Calculated properties

Sc4Zr9S24 [C2/m], (001) surface / r2SCAN+rVV10 / valence band maximum below the vacuum level: 6.23 eV
trigonal Ca2SF2 (01-11) surface [P-3m1] / DFT (r2SCAN) / valence band maximum below the vacuum level: 5.10 eV